Computed values

According to r2SCAN+rVV10, Cs3AuS2 (R-3c, rhombohedral) has a bulk modulus of 20 GPa. According to r2SCAN+rVV10, C14H14F2N2NiO10S2 (P-1, triclinic) has a bulk modulus of 18 GPa. According to r2SCAN+rVV10, BiSb3 (R-3m, rhombohedral) has a bulk modulus of 37 GPa. According to DFT-r2SCAN, RuPtAl2 (Fm-3m, cubic) has a bulk modulus of 222 GPa.